* IrRhZnIn (space group P-43m): r2SCAN (remark: doubtful) density of states within about 0.4 eV of the Fermi energy 0.328 states/eV per atom
* TiCu3S4 (space group I-42m), neutral Vac_S, supercell size: 32 atoms: LDA density of states within about 0.4 eV of the Fermi energy 0.577 states/eV per atom
* HfFeGe (space group P4/nmm), neutral Vac_Ge, supercell size: 24 atoms: r2SCAN density of states within about 0.4 eV of the Fermi energy 0.580 states/eV per atom, spin polarization P close to the Fermi level -37.37 %, net spin magnetisation per cell 17.32 μB, largest local spin magnetic moment μ_spin 2.517 μB
* TiNbMoCo (space group F-43m), neutral Vac_Co, supercell size: 32 atoms: PBEsol density of states within about 0.4 eV of the Fermi energy 0.700 states/eV per atom, net spin magnetisation per cell 0.000 μB, largest local spin magnetic moment μ_spin 0.000 μB
* Ta2Nb4As3P3 (space group Cm), neutral P_As (next to 2 Nb and 4 Ta), supercell size: 36 atoms: r²SCAN+SOC density of states within about 0.4 eV of the Fermi energy 0.225 states/eV per atom
* Mg3AgIn12 (space group P4/mmm), Ga_In (site 2 of 5), 8.33% Ga doping: PBEsol density of states within about 0.4 eV of the Fermi energy 0.386 states/eV per atom
* Y4AsSe3 (space group I4/mmm), Zr substituting for Y (next to 2 As and 4 Se), 1 in 16: r2SCAN density of states within about 0.4 eV of the Fermi energy 0.428 states/eV per atom
* Mg5Si3 (space group I4/mcm): optB88-vdW density of states within about 0.4 eV of the Fermi energy 0.330 states/eV per atom
* Ca6IrAg5 (space group C2/m), Cd_Ag (next to 8 Ca), 1 out of 15: HSE06 density of states within about 0.4 eV of the Fermi energy 0.497 states/eV per atom
* LaB2C (space group R-3m), neutral C-on-B antisite, 48-atom cell: r²SCAN+SOC density of states within about 0.4 eV of the Fermi energy 0.267 states/eV per atom
* Ba2SnPbOs2O12 (space group C2): PBEsol density of states within about 0.4 eV of the Fermi energy 0.483 states/eV per atom, mixing energy relative to BaPbOsO6 and BaSnOsO6 in the P312 structure 0.556 meV atom⁻¹
* Sc6In2N (space group Fm-3m), neutral Vac_Sc, supercell size: 36 atoms: BEEF-vdW density of states within about 0.4 eV of the Fermi energy 0.902 states/eV per atom
* LaAlGe (space group P6_3/mmc), In_Al, 1 out of 12: LDA density of states within about 0.4 eV of the Fermi energy 0.426 states/eV per atom
* Hf2Ti4In2C (space group I4/mmm), neutral In_Ti, supercell size: 36 atoms: PBEsol density of states within about 0.4 eV of the Fermi energy 0.963 states/eV per atom
* La2Pd3RuGe4 (space group P-4m2): PBEsol density of states within about 0.4 eV of the Fermi energy 0.506 states/eV per atom
* HfZrBi (space group I4mm), neutral Vac_Bi, supercell size: 27 atoms: HSE06 density of states within about 0.4 eV of the Fermi energy 0.667 states/eV per atom
* Fe3Co4 (space group R-3m), neutral Vac_Co (site 1 of 2), supercell size: 28 atoms: HSE06 density of states within about 0.4 eV of the Fermi energy 0.238 states/eV per atom, spin polarization P close to the Fermi level -21.14 %, net spin magnetisation per cell 63.64 μB, largest local spin magnetic moment μ_spin 3.256 μB
* MgHf4S8 (space group C2/m): PBEsol density of states within about 0.4 eV of the Fermi energy 0.321 states/eV per atom
* Nb2W2S5Te3 (space group Pm), Ta substituting for Nb (4-fold site), 1 in 4: rev-vdW-DF2 density of states within about 0.4 eV of the Fermi energy 0.418 states/eV per atom
* HfNi5 (space group F-43m): LDA density of states within about 0.4 eV of the Fermi energy 1.353 states/eV per atom, largest local spin magnetic moment μ_spin 0.000 μB
* Ti8Co5Ir3 (space group I4/mmm): vdW-DF-cx density of states within about 0.4 eV of the Fermi energy 1.031 states/eV per atom, spin polarization P close to the Fermi level 16.06 %, largest local spin magnetic moment μ_spin 1.161 μB
* Ir7Ga (space group Fm-3m), neutral C interstitial, 32-atom cell: OFR2 density of states within about 0.4 eV of the Fermi energy 0.807 states/eV per atom
* TiO (space group P-62m): vdW-DF2 density of states within about 0.4 eV of the Fermi energy 0.248 states/eV per atom
* ScInTe2 (space group R3m), Bi substituting for Te (site 1 of 2), 1 in 14: HSE06 density of states within about 0.4 eV of the Fermi energy 0.110 states/eV per atom